DFT results

r2SCAN gives a Zn atom (bonded to 3 O; 3.34 Å from the defect) at an O vacancy with one H 2.9 Å away (charge -1; as H on metal; the missing O was bonded to 1 Ga and 2 Zn; the metals nearest to the vacant site are Ga at 1.5 Å, Zn at 1.7 Å, Zn at 1.8 Å, Zn at 2.7 Å and Ga at 3.3 Å) in amorphous phase of In-Ga-Zn-O with 1:3:6 cation stoichiometry (remark: such values missed their lab check; a learned potential made the glass; metals trap two of the electrons, and in HSE06 such forms are almost never as stable as charge +1) a quadrupole coupling C_Q of ⁶⁷Zn of 56.5 MHz and a field-gradient asymmetry η of 0.08. ωB97M-V//ωB97X-D3(BJ) gives gaseous Ru(acac)2(cod) (name: bis(acetylacetonato)(1,5-cyclooctadiene)ruthenium) a Ru 4d share of the extra electron's orbital in the relaxed anion of 75 %, a O 2p share of the extra electron's orbital in the relaxed anion of 13 %, a C 2p share of the extra electron's orbital in the relaxed anion of 6 % and a root-mean-square radius of the extra electron's orbital in the relaxed anion of 1.6 Å. HSE06 gives Hf-site Co (Co_{Hf}) in HfZrO4 (space group Cmmm) (remark: less sure for a partly filled d or f shell; the host's gap may be too narrow; this method missed its lab check) a transition level above valence band (+2/-1) of 0.72 eV, a transition level below conduction band (+2/-1) of 4.64 eV, a transition level above valence band (-1/-2) of 1.82 eV and a transition level below conduction band (-1/-2) of 3.54 eV. ωB97M-V/SMD//B3LYP-D4 predicts that the third intermediate in the aqueous cleavage of the Si-O bond of Si(OSiH3)(OH)F-OSiH3 (a cluster model of SiO2) by water (helped by H3PO4) (3 further explicit waters, etchant at 1 mol/L, associative path; at this point: adduct) has a Si-O Wiberg bond order (bond to the leaving group) of 0.34.